Calculated properties

yttrium gallium germanide YGaGe in P3m1, No. 156, (11-20) face, 6.2 Å thick layer by PBEsol => theoretical energy band gap 0.00 eV
Ta4FeP in P4/mcc, Ni substituting for Fe, 1 in 4 by PBEsol => DOS within ~0.4 eV of E_F 0.801 states/eV per atom